When the first transition state in the aqueous cleavage of the Zr-O bond of ZrF3-OSi(OH)3 (a cluster model of a silicate of Zr) by HF2⁻ (3 further explicit waters, etchant at 1 mol/L, a path on which the metal first binds the new group; at this point: Zr-F forms and H transfer) is calculated with B3LYP-D4/C-PCM, the interatomic distance r(Zr-O) for the bond to the departing group is 2.010 Å, the magnitude of the imaginary wavenumber is 116 cm^-1, the bond-forming Zr–F distance is 2.921 Å and the angle θ between the incipient bond and the bond to the leaving group (LG) is 80 deg.

When a Ga atom (bonded to 5 O; 3.18 Å from the defect) at an O vacancy (charge 0; the missing O was bonded to 2 Ga and 1 Zn; nearest metals Ga at 1.4 Å, Ga at 1.6 Å, Zn at 2.3 Å, Ga at 2.8 Å and Ga at 3.2 Å) in a-Ga-Zn-O (cation ratio Ga:Zn = 5:1) is calculated with LAK on r2SCAN geometries (remark: such values missed their lab check; a learned potential made the glass), the ⁷¹Ga C_Q is -11.4 MHz.

When the band of the S-H stretch of SH bonded to Hf (one mode per cell) at the reacting site after the step O-HfBr3* + H2S → O-HfBr2(SH)* + HBr (earlier: HfBr4 binds at O-H and loses Br as HBr) on hydroxylated α-cristobalite SiO2(101) (single silanols, 4.9 OH/nm²) (slab model with a cell area of 1.6 nm²) is calculated with DFT-PBEsol (remark: such values missed their lab check in r2SCAN+rVV10; the product may have lower forms), the wave number (harmonic) is 2577 cm^-1.

When a surface N atom (bonded to 3 Al, and to C of the adsorbate; 0.1 Å above the adsorbate-free surface's top heavy atom) beside intact adsorbed CF2 on clean AlN(10-10) surface (θ = 1.08 nm⁻²) is calculated with r2SCAN ΔSCF on r2SCAN+rVV10 geometries (remark: its lab check passed, but had no case like this; at best metastable, as a reacted form is lower), the BE(N 1s) relative to E_vac of the surface prior to adsorption (single-line experimental calibration) is 402.58 eV, the N 1s binding energy shift relative to the substrate peak is 1.47 eV, the N 1s CLS in the initial-state approximation, relative to the substrate peak is 1.23 eV and the final-state (screening) contribution to the N 1s binding energy shift from the substrate line is 0.24 eV.

When Ba,W-codoped polar orthorhombic Hf0.5Zr0.5O2 (Pca2₁) with 3.12% Ba and 3.12% W on the cation sites (fully relaxed, single Hf15Zr15BaWO64 SQS) is calculated with DFT (r2SCAN), the εr^S (static, mean) is 26.5, the static relative permittivity εr along the long axis a at constant strain is 22.1, the static relative permittivity εr along the b axis at constant strain is 29.4 and the static dielectric tensor component ε33 at fixed strain, with 3 along the polar axis c is 28.1.

We ran HSE06 on r2SCAN geometries on a Ga atom (with a share of the trapped electrons; neighbours O at 1.87, 1.89 and 2.10 Å; nearest metal Ga at 2.55 Å; 1.47 Å from the defect) at an O vacancy (charge 0; the missing O was bonded to 2 Ga and 1 Zn; nearest metals Ga at 1.5 Å, Ga at 1.7 Å, Ga at 3.5 Å, Ga at 3.6 Å and Zn at 3.6 Å) in a-Ga-Zn-O (cation ratio Ga:Zn = 1:1) (remark: such values missed their lab check; a learned potential made the glass; includes a lasting rearrangement of the glass; the sign means little, as η is near 1) and found that its ⁷¹Ga C_Q is 34.4 MHz and its electric field gradient asymmetry parameter is 0.89.

When an F atom (in F5W; bonded to W) of the adsorbed product of the step WF6 → WF5* + F* on clean TiN(100) surface (θ = 0.86 nm⁻²) is calculated with PBEsol ΔSCF on r2SCAN+rVV10 geometries (remark: not checked against measurements; the program warned about the relaxation's electronic state; the product may have lower forms), the ΔBE(F 1s) vs. F bonded to W in WF6(g) (adsorbate-free surface work function Φ added) is -6.21 eV.

When one Ti-for-Si substitution 5.6 Å deep in ZrSi2(021) with Si termination (lattice parameters c < a < b, Ti relaxed off-site) is calculated with RPBE on rescaled rev-vdW-DF2 geometries (remark: the same calculation in rev-vdW-DF2 missed its lab check on pure metals), the reaction energy ΔE for host + Ti(s) → Ti-substituted host + Si(s) is 1.07 eV.

We ran transition-state theory with Eckart tunneling on PW6B95-D3(BJ)//ωB97X-D3(BJ) on the gas-phase protolysis Sc(Me-amd)Cp2 + HCOOH → Sc(Me-amd)(HCOO)Cp + CpH (Me-amd: N,N'-dimethylacetamidinate) (remark: the same calculation in ωB97M-V missed its lab check on rates) and found that its decadic logarithm of the reaction rate constant in cm³ per molecule per second at 100 °C in the high-pressure limit is -19.1, its decadic logarithm of the reaction rate constant in cm³ per molecule per second at 200 °C in the high-pressure limit is -18.3, its decadic logarithm of the reaction rate constant in cm³ per molecule per second at 300 °C in the high-pressure limit is -17.7 and its decadic logarithm of the reaction rate constant in cm³ per molecule per second at 400 °C in the high-pressure limit is -17.3.

We ran DD-RSH-CAM on a substitutional Ga impurity at the La site (GaLa) in hexagonal La2O3 (remark: r2SCAN misplaces the host's 4f levels; the host's gap may be too wide) and found that its (0/2−) CTL above the VBM is 4.83 eV and its (0/2−) CTL below the CBM is 1.40 eV.

We ran hybrid DFT (HSE06) on a N–Nb defect pair (NO–NbHf) in monoclinic HfO2 (space group P2_1/c, monoclinic) (charge +1, spin 1/2, on the O site with 3 Hf at a mean 2.08 Å, about C1 symmetry, nucleus: O with 3 Hf at 2.17 to 2.27 Å and 1 Nb at 2.20 Å, 2.85 Å from the atom with the most spin) (remark: this charge is never the stable one) and found that its ¹⁷O A-tensor eigenvalue of smallest magnitude is -3.92 MHz, its intermediate-magnitude principal value of the ¹⁷O hyperfine tensor is -4.09 MHz, its principal component of A(¹⁷O) with the largest absolute value is -15.6 MHz and its core correction A1c to the ¹⁷O Fermi-contact hyperfine coupling is 2.89 MHz.

We ran hybrid DFT (HSE06) on N substituting for O near the a-SiO2/a-InGaZnO4 interface (layer: amorphous InGaZnO4, distance from interface 1: 1.3 Å, bonded atoms: 1 Ga + 2 In) (remark: one site in one model; the glass itself may hold the carrier; this method missed its lab check; includes rebonding) and found that its vertical transition level relative to the a-InGaZnO4 valence band maximum, q = 0 → -1 is 3.58 eV, its ionic relaxation energy in charge state -1 after a vertical transition from charge state 0 is 1.42 eV, its vertical transition level relative to the a-InGaZnO4 valence band maximum, q = -1 → 0 is 0.57 eV, its ionic relaxation energy in charge state 0 after a vertical transition from charge state -1 is 1.59 eV and its configuration coordinate displacement ΔQ for the 0/-1 transition is 9.7 amu^½ Å.

When Zn2SnO4 (P4122) doped with 3.1×10^21 cm^-3 Hf on Sn sites (25% substitution) (regularly spaced neutral dopants, constrained to the pristine r2SCAN cell, no SO coupling) is calculated with DFT (r2SCAN) (remark: not checked against measurements), the number of free charge carriers in the host bands per impurity atom is 0.00.

We ran r2SCAN+rVV10//rev-vdW-DF2 on the reaction SiH4* + F* → SiH3* + HF* on Rh(111) precovered with 11.9 F per nm² (1.01 nm² cell) (remark: the same calculation in rev-vdW-DF2 missed its lab check on clean surfaces' barriers; an adsorbed state may be short-lived; a lower path, on which other bonds change too, may exist; the slab's lower magnetic state isn't used) and found that its activation energy of the reverse reaction from the separately adsorbed products is 2.39 eV.

When an In vacancy near the interface of Al2O3 on As-terminated In0.5Ga0.5As(001) (2.3 Å into the In0.5Ga0.5As from interface 2, the lower As-terminated (001) face of In0.5Ga0.5As against Al2O3, at a site bonded to 4 As, Fermi level at the VBM of In0.5Ga0.5As, against tetragonal In) is calculated with hybrid DFT (HSE06) (remark: one site in one model; the defect moves or rebonds away from this site; a hybrid's energy for a metal is a doubtful reference; not checked against measurements), the formation energy (q = +1) is 1.56 eV, the formation energy (q = 0) is 2.42 eV and the formation energy (q = -1) is 3.29 eV.

We ran PBEsol ΔSCF on HSE06 geometries on an O atom (bonded to 2 Si at 1.64 to 1.66 Å with an angle of 137°; 1.7 Å from the defect's centre; 1.9 Å into the amorphous SiO2 from the interface) at a Si dangling bond (backed by two O and one Si) (charge 0; spin moment 1 μB; 1.4 Å into the amorphous SiO2 from the interface) in a stack of Si(111)–SiO2 interface (remark: atoms' shifts narrowly missed their lab check; one small model of the interface) and found that its initial-state O 1s CLS vs. the mean line of the defect-free a-SiO2 interior is 0.29 eV and its O 1s CLS, screening part (ref. mean line inside defect-free a-SiO2) is -1.13 eV.

When the etch reaction GaF3(s) + H2(g) → GaHF2(g) + HF(g) of bulk GaF3 (space group R-3c) is calculated with HSE06-D3(BJ)//r2SCAN+rVV10 (remark: only r2SCAN+rVV10 has a lab check's verdict), the overall ΔE per removed atom is 2.72 eV.

When a short-circuited IrAl(110)/Hf0.5Zr0.5O2(001)/IrAl(110) capacitor with a ferroelectric Pca2_1 film (8 cation planes thick, ordered alloy, CsCl-type IrAl strained to fit the film, abrupt single-domain model, polarization counted from cubic fluorite, polarized from bottom to top, with one O moved from the film's outermost layer into the electrode at the top interface, one per 79 Å², neutral cell) is calculated with PBEsol with a finer k-mesh on r2SCAN+rVV10 geometries (remark: the same calculation in r2SCAN+rVV10 missed its lab check; an electrode reconstructed; the defect may be spread over several sites), the reaction energy for oxygen transfer from the film into the electrode is 3.31 eV.

We ran optB88-vdW//rev-vdW-DF2 on CHOH on EtCp-precovered Mo(110) (2.3 EtCp/nm²) (periodic surface cell of 1.75 square nanometres) (remark: the same calculation in rev-vdW-DF2 missed its lab check on clean surfaces) and found that its ΔEf (vs. CH4(g), H2O(g), H2(g)) is 1.21 eV.

We ran DFT-PBEsol on F at the Cu/rock-salt TaN coincidence interface (Cu(111) ∥ TaN(111), Ta-terminated) (solute coverage 1 atom per 0.72 nm², 13:9 coincidence cell, 13.9° rotation, TaN strained -2.3% and -2.3%) (remark: the same calculation in r2SCAN missed its lab check; an idealized interface, with no sites tried inside the TaN; the partner has distorted; the conductor would break within itself first) and found that its effect of solute on work of separation, per solute atom, Rice-Wang (positive = cohesion-enhancing, negative = embrittling), Cu-side fracture surface carrying the solute is -1.08 eV.

When a Ge–H defect pair (Ge_Ga–H_i) in monoclinic Ga2O3 (charge 0, on the Ga site with 4 O at 1.84 to 1.87 Å, atom: O with 3 Ga at 1.85 to 1.95 Å, 2.3 Å from the defect) is calculated with DFT (r2SCAN), the QTAIM atomic charge of O in the ground state is -1.29 e and the Δq_Bader(O) relative to the pristine bulk is 0.01 e.

When outward N diffusion at RuAl(100) (Al-terminated) (4 N adatoms per cell (5.6 nm⁻²), the most weakly bound one resurfacing from its preferred site at most 2.15 Å deep to its preferred surface site while the rest remain adsorbed) is calculated with RPBE on rescaled rev-vdW-DF2 geometries (remark: not checked against measurements; metastable, as a structure with another adatom moved lies lower; the saddle leads to a state with another adatom moved; not the effective barrier, as the route passes a lower minimum that would trap the atom), the transition-state energy relative to the initial state, excluding zero-point energy is 0.11 eV.

When Ta on Al's site in Ga7AlAs8 (space group F-43m) (an ordered alloy) is calculated with DD-RSH-CAM, the nearest-neighbor Ta-As distance (charge state +2) is 2.48 Å, the distance of the Ta atom from the lattice site, charge +2 is 0.07 Å, the nearest-neighbor Ta-As distance (charge state 0) is 2.52 Å and the distance of the Ta atom from the lattice site, charge 0 is 0.01 Å.

We ran LAK on r2SCAN geometries on an O atom (bonded to 1 In and 3 Zn at 1.95 to 2.09 Å) in amorphous In-Zn oxide (In:Zn = 1:3) (defect-free, quenched sample 7) (remark: such values missed their lab check; a learned potential made the glass) and found that its C_Q(¹⁷O) is 2.04 MHz.